DFT results

At the LAK + defect scattering theory level, a substitutional La impurity in cubic W in Im-3m (remark: spin-orbit coupling would change it) shows a dilute-limit defect resistivity per at.% of 10.3 μΩ cm per at.%. According to ωB97X-D3(BJ), the pre-reactive complex in the gas-phase insertion reaction of RhCl(PF3)2 with SiH2 to give Rh(SiH2Cl)(PF3)2 (singlet) has a r_Rh–Cl (bond cleaved in the reaction) of 2.38 Å, a Rh-Cl MBO (bond broken on reaction) of 0.49, a distance between the Rh and Si atoms that become bonded in the reaction of 2.74 Å, a Rh–Si Mayer BO (bond made in the reaction) of 0.34, a distance between the Si and Cl atoms that become bonded in the reaction of 2.24 Å and a Si–Cl Mayer BO (bond made in the reaction) of 0.76. At the r2SCAN+rVV10 level, the reaction Si-F + H2O → Si-OH + HF of one molecule with one Si-F bond in fluorinated silicate glass (SiOF) containing 7 at.% F (Si36F8O68 cell) (at one 1.58 Å bond picked as typical, with the attacked Si bonded to F at 1.58, O at 1.60, O at 1.60 and O at 1.63 Å, and the leaving F to 1 Si, at the transition state) (remark: the glass is a bond-switching model) shows a net Bader charge of the silicon atom under attack of 3.26 e, an atoms-in-molecules (AIM) net charge of the leaving fluorine of -0.79 e, a Bader charge on the O atom of the molecule of -1.38 e and a Bader charge on the transferred H atom of 0.69 e. According to harmonic transition-state theory on rev-vdW-DF2, the reaction SiH2OCH(CH2N(CH3)2)(CH3)* → dmap* + SiH2* on Ni/Si-terminated NiSi(010) (axes b < a < c) (dmap: 1-dimethylamino-2-propoxide) (remark: this method missed its lab check on barriers) has a log10 kf(200 °C) in s⁻¹ of 12.5, a log10 kf(300 °C) in s⁻¹ of 12.6, a log10 kf(400 °C) in s⁻¹ of 12.6 and a log10 of the backward rate constant in site⁻¹ s⁻¹ at 300 °C and unit coverages of 6.2. At the rev-vdW-DF2 level, Al(N(CH3)2)3F on Al/Rh-terminated RhAl(110) shows a net charge of the adsorbed species by Bader analysis of -0.82 e, a Δφ on adsorption at 1.77 nm² per adsorbate of -0.54 eV and a largest harmonic frequency of the adsorbed species of 3076 cm-1. According to DFT-PBEsol, polar orthorhombic (Pca21) HfO2 with Ti on 12.5% of the cation sites (stress-free, one quasi-random Hf28Ti4O64 cell) (remark: not checked against measurements) has an average high-frequency dielectric constant ε∞ of 5.45. According to ωB97M(2)//PBE0-D3(BJ), the gas-phase reaction [Hf(SiH3)4]2 → 2 Hf(SiH3)4 (remark: not checked against measurements) has a ΔH_298K of dissociation of 532.8 kJ/mol. At the r2SCAN+rVV10 level, the reaction hexyne → C6H9* + H* (by C-H scission, with the H going to the surface's N; hexyne = 3-hexyne) on bare (100) face of TiN (1.16 nm² cell) (remark: this method missed its lab check on barriers) shows an energy barrier with respect to the adsorbed state of 1.26 eV and an apparent activation energy relative to the separated reactants of 0.12 eV.